DFT results

- monoclinic BeGeF4 (P2_1): r²SCAN mass per unit volume 3.26 g/cm3, decomposition energy ΔE_d (compound minus competing phases) 37 meV per atom, energy of cohesion 4.67 eV atom⁻¹
- orthorhombic PaCsB2O6 (Pmn2_1): r²SCAN mass per unit volume 4.65 g/cm3, decomposition energy ΔE_d (compound minus competing phases) 7 meV per atom, energy of cohesion 6.65 eV atom⁻¹
- MgBe2Cl6 (C2/m): r²SCAN+rVV10 mass per unit volume 2.25 g/cm3, decomposition energy ΔE_d (compound minus competing phases) 41 meV per atom, energy of cohesion 3.78 eV atom⁻¹
- rhombohedral GaCdSbS (R3m): r²SCAN+rVV10 mass per unit volume 5.21 g/cm3, decomposition energy ΔE_d (compound minus competing phases) 13 meV per atom, energy of cohesion 3.04 eV atom⁻¹
- Pd3Sn2S2 (R-3m): r²SCAN mass per unit volume 7.57 g/cm3, decomposition energy ΔE_d (compound minus competing phases) 91 meV per atom, energy of cohesion 3.97 eV atom⁻¹, density of states at the Fermi level 0.38 per eV per atom
- triclinic Ga2InLuO6 (P-1): r²SCAN mass per unit volume 6.90 g/cm3
- rhombohedral Pd3Na8As (R-3m): r²SCAN mass per unit volume 3.39 g/cm3, decomposition energy ΔE_d (compound minus competing phases) 58 meV per atom, energy of cohesion 2.18 eV atom⁻¹, density of states at the Fermi level 0.38 per eV per atom
- BaP2TeO8 (C2/m): r²SCAN mass per unit volume 4.21 g/cm3, decomposition energy ΔE_d (compound minus competing phases) 49 meV per atom, energy of cohesion 5.10 eV atom⁻¹
- HgZnGeSe4 (I-4): r²SCAN+rVV10 mass per unit volume 6.21 g/cm3, decomposition energy ΔE_d (compound minus competing phases) 2 meV per atom, energy of cohesion 2.91 eV atom⁻¹
- hexagonal GaSc2C (P6_3/mmc): r²SCAN mass per unit volume 4.14 g/cm3, energy of cohesion 5.25 eV atom⁻¹, density of states at the Fermi level 0.586 per eV per atom
- orthorhombic Al2CdZr6Mg (Cmmm): r²SCAN mass per unit volume 5.81 g/cm3, decomposition energy ΔE_d (compound minus competing phases) 28 meV per atom, energy of cohesion 4.67 eV atom⁻¹, density of states at the Fermi level 0.69 per eV per atom
- monoclinic MgLuF5 (C2/c): r²SCAN mass per unit volume 5.13 g/cm3, decomposition energy ΔE_d (compound minus competing phases) 45 meV per atom, energy of cohesion 5.60 eV atom⁻¹
- monoclinic La5B2O2N4 (C2/m): r²SCAN+rVV10 mass per unit volume 6.82 g/cm3, decomposition energy ΔE_d (compound minus competing phases) -4 meV per atom, energy of cohesion 6.59 eV atom⁻¹, density of states at the Fermi level 0.22 per eV per atom
- Y2N (R-3m): r²SCAN mass per unit volume 5.02 g/cm3, decomposition energy ΔE_d (compound minus competing phases) 78 meV per atom, energy of cohesion 5.57 eV atom⁻¹, density of states at the Fermi level 0.34 per eV per atom
- monoclinic UNi2O6 (C2/m): r²SCAN+U mass per unit volume 7.71 g/cm3, decomposition energy ΔE_d (compound minus competing phases) 87 meV per atom
- cubic CsClO4: r²SCAN mass per unit volume 3.14 g/cm3, decomposition energy ΔE_d (compound minus competing phases) 32 meV per atom, energy of cohesion 2.96 eV atom⁻¹ [observed: CsClO4 (H0_2, Pnma): density 3.327 g/cm³]
- Ga2Te3 (Cc): r²SCAN mass per unit volume 5.40 g/cm3, decomposition energy ΔE_d (compound minus competing phases) -3 meV per atom, energy of cohesion 2.90 eV atom⁻¹ [observed: Ga2Te3 (F-43m): cohesive energy 3.04 eV per atom (heats of formation); Ga2Te3 (sphalerite, F-43m): density 5.75 g/cm³]
- cubic AlAg3 (Fm-3m): r²SCAN mass per unit volume 8.72 g/cm3, decomposition energy ΔE_d (compound minus competing phases) 51 meV per atom, energy of cohesion 3.06 eV atom⁻¹, density of states at the Fermi level 0.25 per eV per atom [observed: AlAg3 (Mn type (cP20), P4332): density 8.7 g/cm³]
- rhombohedral Al2NiLi (R-3m): r²SCAN mass per unit volume 3.90 g/cm3, decomposition energy ΔE_d (compound minus competing phases) 92 meV per atom, energy of cohesion 3.74 eV atom⁻¹, density of states at the Fermi level 0.27 per eV per atom
- tetragonal CdK2SiS4 (I-4): r²SCAN mass per unit volume 2.73 g/cm3, decomposition energy ΔE_d (compound minus competing phases) 31 meV per atom
- Sn(SO4)Br2 (P-1): r²SCAN+rVV10 mass per unit volume 3.71 g/cm3, energy of cohesion 3.88 eV atom⁻¹
- orthorhombic SnCs2Cl4 (Aea2): r²SCAN+rVV10 mass per unit volume 3.37 g/cm3, decomposition energy ΔE_d (compound minus competing phases) 20 meV per atom, energy of cohesion 3.35 eV atom⁻¹
- Sr4NiAu (Pmc21): r²SCAN mass per unit volume 4.50 g/cm3, decomposition energy ΔE_d (compound minus competing phases) 51 meV per atom, energy of cohesion 2.80 eV atom⁻¹, density of states at the Fermi level 0.70 per eV per atom
- orthorhombic AlLiH4 (Cmmm): r²SCAN+rVV10 mass per unit volume 1.24 g/cm3, decomposition energy ΔE_d (compound minus competing phases) 10 meV per atom, energy of cohesion 2.68 eV atom⁻¹ [observed: AlLiH4 (P21/c): density 0.92 g/cm³, cohesive energy 1472.7 kJ/mol (298 K)]
- monoclinic HgSb2S4 (C2/m): r²SCAN+rVV10 mass per unit volume 5.03 g/cm3, energy of cohesion 2.84 eV atom⁻¹
- monoclinic VBe2O3F3 (C2): r²SCAN mass per unit volume 2.23 g/cm3, decomposition energy ΔE_d (compound minus competing phases) 21 meV per atom, energy of cohesion 5.63 eV atom⁻¹
- monoclinic RbSbCl6 (C2/c): r²SCAN+rVV10 mass per unit volume 3.19 g/cm3, decomposition energy ΔE_d (compound minus competing phases) -85 meV per atom, energy of cohesion 2.80 eV atom⁻¹
- rhombohedral YTlSe2 (R3m): r²SCAN+rVV10 mass per unit volume 6.52 g/cm3, decomposition energy ΔE_d (compound minus competing phases) 20 meV per atom, energy of cohesion 4.61 eV atom⁻¹ [observed: YTlSe2 (monoclinic): density 6.34 g/cm³ (X-ray)]
- rhombohedral Hg2PbI3Cl3 (R3): r²SCAN+rVV10 mass per unit volume 6.29 g/cm3, decomposition energy ΔE_d (compound minus competing phases) 113 meV per atom, energy of cohesion 2.11 eV atom⁻¹
- tetragonal ZnCuPd2 (P4/mmm): r²SCAN mass per unit volume 10.51 g/cm3, decomposition energy ΔE_d (compound minus competing phases) 9 meV per atom, energy of cohesion 3.80 eV atom⁻¹, density of states at the Fermi level 0.17 per eV per atom
- trigonal ScCa2S3 (P-3m1): r²SCAN mass per unit volume 2.93 g/cm3, decomposition energy ΔE_d (compound minus competing phases) 42 meV per atom, energy of cohesion 5.15 eV atom⁻¹, density of states at the Fermi level 0.28 per eV per atom
- orthorhombic Cu2Tl2SiS4 (Ibam): r²SCAN+rVV10 mass per unit volume 6.18 g/cm3, decomposition energy ΔE_d (compound minus competing phases) 1 meV per atom, energy of cohesion 3.89 eV atom⁻¹